With r²SCAN with independent particles and HSE06's gap, where absorption reaches 1 per μm, we obtain for Sb2O3 (space group Pccn) a photon energy at which absorption reaches 1 per μm of 3.42 eV.
With r²SCAN+rVV10 with independent particles and HSE06's gap, where absorption reaches 1 per μm, we obtain for SbPTe3 (space group R3m, no. 160) a photon energy at which absorption reaches 1 per μm of 0.43 eV.
Calculations on Li2B2S5 (space group Cmcm, no. 63) with r²SCAN+rVV10 with independent particles and HSE06's gap, where absorption reaches 1 per μm (remark: by direct transitions alone, 0.18 eV above the indirect gap) yield a photon energy at which absorption reaches 1 per μm of 3.65 eV.
With r²SCAN+rVV10 with independent particles and HSE06's gap, where absorption reaches 1 per μm, we obtain for Ba2AsI (space group R-3m) a photon energy at which absorption reaches 1 per μm of 1.83 eV.
With r²SCAN with independent particles and HSE06's gap, where absorption reaches 1 per μm, we obtain for CsCuO2 (space group Cmcm, no. 63) (remark: by direct transitions alone, 0.41 eV above the indirect gap) a photon energy at which absorption reaches 1 per μm of 3.43 eV.
Calculations on Na2AuSb (space group Cmcm, no. 63) with r²SCAN+rVV10 with independent particles and r²SCAN+rVV10's gap, where absorption reaches 1 per μm (remark: by direct transitions alone, 0.38 eV above the indirect gap) yield a photon energy at which absorption reaches 1 per μm of 0.87 eV.
With r²SCAN with independent particles and HSE06's gap, where absorption reaches 1 per μm, we obtain for KAsP2O8 (space group P-3, no. 147) (remark: by direct transitions alone, 0.30 eV above the indirect gap) a photon energy at which absorption reaches 1 per μm of 5.72 eV.
Calculations on Cd2ZnTe3 (space group Cmc21) with r²SCAN+rVV10 with independent particles and r²SCAN+rVV10's gap, where absorption reaches 1 per μm yield a photon energy at which absorption reaches 1 per μm of 1.48 eV.
With r²SCAN with independent particles and HSE06's gap, where absorption reaches 1 per μm, we obtain for BaCaNb4O8 (space group P21/m) (gap: HSE06, wavelength: 589, thickness: 500) (remark: by direct transitions alone, 0.11 eV above the indirect gap) a photon energy at which absorption reaches 1 per μm of 1.66 eV.
With r²SCAN with independent particles and optB86b-vdW's gap, where absorption reaches 1 per μm, we obtain for orthorhombic SnS (space group Pnma, no. 62) (remark: by direct transitions alone, 0.29 eV above the indirect gap) a photon energy at which absorption reaches 1 per μm of 1.08 eV.
Calculations on LiNbF6 (space group Fm-3m, no. 225) (gap: own, wavelength: 589, thickness: 500) with r²SCAN with independent particles and r²SCAN's gap, where absorption reaches 1 per μm yield a photon energy at which absorption reaches 1 per μm of 6.02 eV.
With an independent-particle absorption spectrum (r²SCAN+D4, shifted to HSE06's gap), we obtain for Cd3Ti4S8Cl6 (space group P-3, no. 147) a photon energy at which absorption reaches 1 per μm of 0.79 eV, an electronic permittivity by independent particles of 8.67, a long-wave birefringence by independent particles of 0.786, a long-wave refractive index by independent particles of 2.94 and a calculated height of the onset of absorption above the band gap of 0.11 eV.
Calculations on Ba2SbO4 (space group C2/m, no. 12) (gap: HSE06, wavelength: 589, thickness: 500) with r²SCAN with independent particles and HSE06's gap, where absorption reaches 1 per μm (remark: by direct transitions alone, 0.74 eV above the indirect gap) yield a photon energy at which absorption reaches 1 per μm of 2.33 eV.
Calculations on KAlO2 (space group P41212, no. 92) (gap: HSE06, wavelength: 589, thickness: 500) with r²SCAN+rVV10 with independent particles and HSE06's gap, where absorption reaches 1 per μm (remark: 1.07 eV above the gap) yield a photon energy at which absorption reaches 1 per μm of 6.71 eV.
With an independent-particle absorption spectrum (r²SCAN, shifted to HSE06's gap), we obtain for RbCuTiTe3 (space group C2221, no. 20) (remark: by direct transitions alone, 0.26 eV above the indirect gap) a photon energy at which absorption reaches 1 per μm of 1.66 eV.
With r²SCAN with independent particles and HSE06's gap, where absorption reaches 1 per μm, we obtain for TiNb2O7 (space group Cm, no. 8) (remark: by direct transitions alone, 0.20 eV above the indirect gap) a photon energy at which absorption reaches 1 per μm of 3.92 eV.